Calculated properties

Task: estimate the DFT (PBE) result for SnTiO3 in Imma, No. 74 (remark: doubtful).
Answer: orientationally averaged effective hole mass (harmonic average) 0.365 mₑ

Task: estimate the DFT-LDA result for marcasite-type RuP2 in Pnnm, No. 58 (remark: doubtful).
Answer: orientationally averaged effective hole mass (harmonic average) 0.256 mₑ

Q: What does AM05 give for α-CsPbI3 in Pm-3m, No. 221?
A: The orientationally averaged effective hole mass (harmonic average) is 0.137 mₑ.

Q: What does DFT-LDA give for ordered In0.25Ga0.5Al0.25Se in P3m1, No. 156 ((0001) plane strained biaxially by +2%, remaining dimensions unchanged)?
A: The orientationally averaged effective hole mass (harmonic average) is 0.148 mₑ.

Q: What does DFT (PBEsol) give for PbCdSSe in P3m1, No. 156 (remark: doubtful)?
A: The orientationally averaged effective hole mass (harmonic average) is 1.100 mₑ.

Task: estimate the BLYP result for ordered In0.25Ga0.25Al0.5N in Pm, No. 6.
Answer: orientationally averaged effective hole mass (harmonic average) 0.522 mₑ

Task: estimate the DFT (r2SCAN) result for HfSiC2 in P3m1, No. 156 (remark: doubtful).
Answer: orientationally averaged effective hole mass (harmonic average) 2.973 mₑ

Task: estimate the DFT (PBEsol) result for ordered Ge0.25Si0.75O2 in C2/m, No. 12 (under biaxial strain of -1% in the (100) plane).
Answer: orientationally averaged effective hole mass (harmonic average) 1.264 mₑ, E_strain 2.914 meV/atom and mean biaxial stress (tension positive) -5.304 GPa